First-principles data

formula & system & method & remark & (+1/0) charge transition level above the VBM of Si$_{0.5}$Ge$_{0.5}$ [eV] \\
\hline
H interstitial near the interface of SiO$_2$ and Si$_{0.5}$Ge$_{0.5}$(001) strained to Si & on the a-SiO$_2$ side, 1.1 Å from interface 2, bonds: 1 O at charge +1, 1 Si at charge -1 & TASK & one site in one model; one charge is only metastable; its rebonding leaves an atom further out short of a bond; the same calculation in HSE06 missed its lab check & -0.46 \\